DFT results

Task: estimate the r²SCAN+rVV10 result for a 2D sheet of orthorhombic Cl1 Cr1 O1 (Pmmn) (number of layers: 1).
Answer: electron affinity 4.94 eV

Task: estimate the DFT-LDA result for the (100) surface of Fr2AsOF5 (I4mm) (9.5 Å film).
Answer: electron affinity 2.86 eV

Task: estimate the HSEsol result for a (110) film of La3CuO6 (about 10 Å thick (on the ordered crystal's own axes)).
Answer: electron affinity 4.10 eV

Q: What does HSEsol give for monoclinic C1 F1 Sr1 (010) (C2/m) (4.1 Å slab)?
A: The electron affinity is 1.14 eV.

Task: estimate the HSE result for orthorhombic Fe1 O5 Ti2 (001) (Cmcm) (10.0 Å slab).
Answer: electron affinity 3.03 eV

Q: What does GGA-PBEsol give for trigonal F6 Na2 Th1 (11$\bar{2}$0) (P$\bar{3}$1m) (11.3 Å slab)?
A: The electron affinity is 1.82 eV.

Task: estimate the WC result for the (110) surface of RbLiO (Pnma) (9.2 Å film).
Answer: electron affinity 0.45 eV

Q: What does HISS give for the (100) surface of CdSbP (C2) (6.6 Å film)?
A: The electron affinity is 4.28 eV.

Q: What does r²SCAN+D4 give for monoclinic Ba2 O8 Si3 (001) (P2$_{1}$/c) (13.9 Å slab)?
A: The electron affinity is 1.62 eV.

Q: What does HLE16 give for orthorhombic Mg1 Te3 Zn2 (110) (C222$_{1}$) (5.9 Å slab)?
A: The electron affinity is 4.32 eV.

Task: estimate the MGGAC result for a 2D sheet of trigonal Cd2 H2 O3 (P$\bar{3}$m1) (2-layer slab).
Answer: electron affinity 2.52 eV

Task: estimate the HSE result for the (010) surface of AcBr2I (Cmcm) (12.2 Å film).
Answer: electron affinity 3.20 eV

Task: estimate the HSE result for a (100) film of RbMgAgTe2 (about 9 Å thick).
Answer: electron affinity 2.46 eV

Task: estimate the GGA-PBEsol result for monoclinic Rb2 Sn1 Te4 Zn2 (010) (C2/m) (4.4 Å slab).
Answer: electron affinity 2.91 eV

Q: What does r²SCAN give for the (100) surface of Fr2MoOCl5 (I4mm) (10.9 Å film)?
A: The electron affinity is 4.53 eV.

Task: estimate the HSEsol+SOC result for tetragonal B1 Ge1 Na1 O4 (100) (I$\bar{4}$) (12.1 Å slab).
Answer: electron affinity 3.68 eV